First-principles data

At the DD-r2SCAN level, S on O's site next to a vacancy of Si in alpha-quartz SiO2 (P3221) (in its lowest form at each charge) (remark: depends on the cell's size; not checked against measurements) shows a lowest eigenvalue of the elastic dipole tensor in charge state 0 (positive for lattice expansion) of -20.8 eV, a second-largest principal component of the elastic dipole tensor for charge state 0 (positive if the defect expands the lattice) of 2.6 eV and a maximum eigenvalue of the elastic dipole tensor Pij for q = 0 (positive = expansive) of 4.9 eV.